Calculated properties

Formula, Space group, Method, Remark, E_f [eV/atom], lab value
BeZn2S3, Imm2, DFT (r2SCAN), -, -1.1, -
Ca2 La1 O6 Ta1, "R-3, No. 148", hybrid DFT (HSE06), -, -3.2, -
Ga1 Zn5, "P-6m2, No. 187", BLYP, doubtful: it includes the strain energy of another functional's geometry, 0.1, -
aluminum sulfide, "Cc, No. 9", DFT (LDA), -, -1.2, "Al2S3 (P61): formation enthalpy = -172.9 kcal/mol (298 K, combustion microbomb calorimetry)"
BeZnI3Br, P1, LAK, doubtful: it includes the strain energy of another functional's geometry, -0.9, -
Ag2 Au2 Sr1, "I4/mmm, No. 139", WC, -, -0.3, -
Ba1 F1 Sb1 Sr1, "P4/nmm, No. 129", DFT (LDA), doubtful: it includes the strain energy of another functional's geometry, -2.1, -
TiTa2CN2, P-3m1, OFR2, -, -1.3, -
Ga4 La1 Pt3, "P4/mmm, No. 123", DFT (r2SCAN), -, -0.9, -
Cu1 Ni1 Sr1 Zn1, "R3m, No. 160", DFT (PBEsol), -, -0.2, -
PtSiP2, P-4m2, PET-OMat-S (machine-learned potential), -, -0.3, -
Ba1 C1 F1 O3 Rb1, "P-6m2, No. 187", DFT (r2SCAN), -, -2.6, -
Ge5 S2 Se3, "I4/mmm, No. 139", DFT (r2SCAN), -, -0.1, -
Co1 Cu1 Pd8, "Cmmm, No. 65", hybrid DFT (HSE06), -, -0.2, -
TiVSi2C4, Pm, DFT (LDA), -, 0.0, -
Ge4 Sc1 Zr1, "F-43m, No. 216", r2SCAN+SOC, -, 0.0, -
Au2 In1 Sn1, "Fm-3m, No. 225", PET-OMat-S (machine-learned potential), -, -0.1, -
Ag1 Ni4, "R-3m, No. 166", DFT (PBEsol), -, 0.2, -
Hf6CdAg5, Cmm2, DFT (r2SCAN), -, -0.1, -
CaAg3Si2, Cmmm, vdW-DF2, -, 0.1, -
Sc3Ru2Ni, Cmmm, r2SCAN-L, doubtful: it includes the strain energy of another functional's geometry, -0.6, -
IrTeBr, P3m1, DFT (LDA), doubtful: it includes the strain energy of another functional's geometry, -0.3, -
YCu2Ga3, P6/mmm, AM05, -, -0.4, -
Ag1 Cd2 In1 Se4, "I-42m, No. 121", OFR2, -, -0.6, -